We ran RPBE on rescaled r²SCAN geometries on a freestanding (100) thin film (t = 0.45 nm) of TaC (tantalum carbide) (Fm-3m) (2-layer slab) and found that its density of states at the Fermi level is 0.394 states/(eV atom).

When a freestanding (001) thin film (t = 0.55 nm) of HfSi2 (hafnium disilicide) (Cmcm) (3-layer slab) is calculated with RPBE on rescaled r²SCAN geometries, the density of states at the Fermi level is 0.531 states/(eV atom).